crystal; system; method; remark; result
a-InGaZnO4 (cooling rate 3 K/ps); O atom (bonded to 1 In and 2 Ga at 1.84 to 2.09 Å), non-defective cell, melt-quench realization 7; LAK on r2SCAN geometries; "such values missed their lab check; a learned potential made the glass"; C_Q(¹⁷O) 5.43 MHz
amorphous multicomponent oxide with In, Ga and Zn cations in a mole ratio of 2:1:2; O atom (bonded to 3 In and 1 Ga at 2.08 to 2.25 Å), non-defective cell, melt-quench realization 2; r2SCAN with semicore states; "such values missed their lab check; a learned potential made the glass"; C_Q(¹⁷O) 2.61 MHz
amorphous In-Ga-Zn oxide (In:Ga:Zn = 2:2:1); "O atom (bonded to 1 In and 2 Ga; 3.97 Å from the defect) at interstitial H (charge -1; as H on metal; nearest metals Zn at 1.7 Å, Ga at 1.7 Å, Ga at 3.1 Å, Ga at 3.4 Å and Zn at 3.5 Å)"; r²SCAN; "such values missed their lab check; a learned potential made the glass; usually not the lowest form at this charge"; "C_Q(¹⁷O) 5.53 MHz; quadrupolar asymmetry parameter ηQ 0.49"
amorphous In-Zn mixed oxide with a molar In-to-Zn ratio of 1:3; "O atom (bonded to 1 In and 3 Zn; to 1 In and 2 Zn without the defect; 3.77 Å from the defect) at interstitial H (charge -1; as a hydroxyl; nearest metals Zn at 2.4 Å, Zn at 2.4 Å, In at 2.5 Å, In at 2.6 Å and Zn at 3.4 Å)"; LAK on r2SCAN geometries; "such values missed their lab check; a learned potential made the glass; it may ionize in a larger cell; metals trap two of the electrons, and in HSE06 such forms are almost never as stable as charge +1"; C_Q(¹⁷O) -1.89 MHz
amorphous multicomponent oxide with In, Ga and Zn cations in a mole ratio of 1:4:1; "O atom (bonded to 1 In, 1 Ga and 2 Zn; 3.78 Å from the defect) at interstitial H (charge -1; as a hydroxyl; nearest metals Ga at 2.4 Å, Zn at 2.6 Å, In at 2.8 Å, In at 2.9 Å and Ga at 3.2 Å)"; r²SCAN; "such values missed their lab check; a learned potential made the glass; metals trap two of the electrons, and in HSE06 such forms are almost never as stable as charge +1"; "C_Q(¹⁷O) -1.44 MHz; quadrupolar asymmetry parameter ηQ 0.64"
amorphous multicomponent oxide with In, Ga and Zn cations in a mole ratio of 2:1:1; "O atom (bonded to 3 In and 1 Ga; to 2 In and 1 Ga without the defect; 2.70 Å from the defect) at an O vacancy (charge 0; the missing O was bonded to 3 In and 1 Ga; nearest metals In at 1.5 Å, In at 1.9 Å, Ga at 2.4 Å, In at 2.8 Å and Zn at 3.2 Å)"; r²SCAN; "such values missed their lab check; a learned potential made the glass; includes a lasting rearrangement of the glass"; "C_Q(¹⁷O) 2.54 MHz; quadrupolar asymmetry parameter ηQ 0.21"
amorphous In-Ga-Zn oxide (In:Ga:Zn = 10:1:1); "O atom (bonded to 4 In; 3.46 Å from the defect) at interstitial H (charge +1; as a hydroxyl; nearest metals Zn at 2.2 Å, In at 2.6 Å, In at 2.7 Å, In at 2.8 Å and In at 2.9 Å)"; LAK on r2SCAN geometries; "such values missed their lab check; a learned potential made the glass"; C_Q(¹⁷O) 2.36 MHz
amorphous In-Zn mixed oxide with a molar In-to-Zn ratio of 1:1; "O atom (bonded to 2 In and 1 Zn; 2.77 Å from the defect) at an O vacancy holding two H (charge +2; as one H on metal and a hydroxyl; the missing O was bonded to 4 In; nearest metals In at 2.0 Å, In at 2.1 Å, In at 2.4 Å, In at 2.6 Å and In at 3.5 Å)"; r²SCAN; "such values missed their lab check; a learned potential made the glass"; "C_Q(¹⁷O) 4.77 MHz; quadrupolar asymmetry parameter ηQ 0.39"